Q: What does DFT-r2SCAN give for Ba$_2$CdS$_2$F$_2$ [P4$_2$/nmc]?
A: The net moment is 0.00 μB per atom.

Q: What does r2SCAN+rVV10 give for Ga4Si7P12Te4 [P-43n]?
A: The net moment is 0.00 μB per atom.

Q: What does DFT-r2SCAN give for Pa$_3$Pt [Pnma]?
A: The net moment is 0.00 μB per atom.

Task: estimate the DFT-r2SCAN result for Sc$_4$P$_3$ [I$\bar{4}$3d].
Answer: net moment 0.00 μB per atom

Task: estimate the vdW-DF3-opt2 result for Pb$_5$Sn$_5$Se$_9$S [Cm].
Answer: net moment 0.00 μB per atom

Task: estimate the r2SCAN+rVV10 result for AgGaSe$_2$ [P$\bar{4}$m2].
Answer: net moment 0.00 μB per atom

Task: estimate the r2SCAN+rVV10 result for Zn$_6$As$_3$Br$_2$Cl [Pbam].
Answer: net moment 0.00 μB per atom

Task: estimate the r2SCAN+rVV10 result for Be7O6S [R3].
Answer: net moment 0.00 μB per atom

Task: estimate the DFT-r2SCAN result for Pt$_8$Zn [I4/mmm].
Answer: net moment 0.00 μB per atom

Q: What does DFT-r2SCAN give for chalcopyrite CdSiAs$_2$ [I$\bar{4}$2d]?
A: The net moment is 0.00 μB per atom.

Task: estimate the DFT-r2SCAN result for LiBa$_4$Ni [F$\bar{4}$3m].
Answer: net moment 0.09 μB per atom

Task: estimate the DFT-HSE06 result for MgTe [Fm-3m].
Answer: net moment 0.00 μB per atom

Q: What does DFT-r2SCAN give for Li$_2$MgNi$_2$CuAs$_3$ [Amm2]?
A: The net moment is 0.00 μB per atom.

Task: estimate the r2SCAN+rVV10 result for CsPrBr$_4$ [P4/nbm] (remark: 4f moments left out).
Answer: net moment 0.00 μB per atom

Task: estimate the r2SCAN+U+rVV10 result for BiNi$_2$Re$_2$SbO$_{14}$ [P3].
Answer: net moment 0.00 μB per atom

Task: estimate the r2SCAN+rVV10 result for La$_6$SnTe$_7$ [P$\bar{1}$].
Answer: net moment 0.00 μB per atom